DFT results

the aqueous cleavage of the Si-Si bond of SiH(OSiH3)(SiH3)-SiH3 (a cluster model of silicon's native oxide) by acid hydrolysis with H3O⁺, 3 further explicit waters, etchant at 1 mol/L, direct path with no adduct by ωB97M-V/SMD//B3LYP-D4 (remark: this method missed its lab check; probably too high, as the hydronium must stay beside the bond) => gas-phase electronic contribution to the activation free energy at 25 °C 150.8 kJ/mol, solvation part of ΔG<sub>act</sub> (continuum model, T = 25 °C) -52.7 kJ/mol, ΔZPVE term in ΔG‡ (25 °C) 3.4 kJ/mol, ΔH<sub>therm</sub> contribution to ΔG‡(25 °C) -6.0 kJ/mol, −TΔS contribution to ΔG‡ at 25 °C 67.6 kJ/mol
B-O hydrolysis in [BF<sub>3</sub>-OSiH<sub>3</sub>]⁻, a cluster representing borosilicate glass (aq), direct pathway with no adduct intermediate, in pure water, 3 extra water molecules treated explicitly by ωB97M-V/SMD//B3LYP-D4 (remark: this method missed its lab check) => gas-phase electronic contribution to the activation free energy at 25 °C 112.6 kJ/mol, solvation part of ΔG<sub>act</sub> (continuum model, T = 25 °C) 13.9 kJ/mol, ΔZPVE term in ΔG‡ (25 °C) -4.1 kJ/mol, ΔH<sub>therm</sub> contribution to ΔG‡(25 °C) 5.4 kJ/mol, −TΔS contribution to ΔG‡ at 25 °C 30.2 kJ/mol
the aqueous cleavage of the Al-P bond of AlCl2(H2O)-PH2 (a cluster model of AlP) by HCl, 3 further explicit waters, etchant at 1 mol/L, its parts already together, a path on which the metal first binds the new group by ωB97M-V/SMD//B3LYP-D4 (remark: this method missed its lab check; the metal has fewer neighbors than in many solids, so may react far more easily than its film; the metal may hold too few waters; ωB97M-V's barriers on metals are below measured ones) => gas-phase electronic contribution to the activation free energy at 25 °C 54.9 kJ/mol, solvation part of ΔG<sub>act</sub> (continuum model, T = 25 °C) -9.8 kJ/mol, ΔZPVE term in ΔG‡ (25 °C) 3.5 kJ/mol, ΔH<sub>therm</sub> contribution to ΔG‡(25 °C) -2.4 kJ/mol, −TΔS contribution to ΔG‡ at 25 °C 6.2 kJ/mol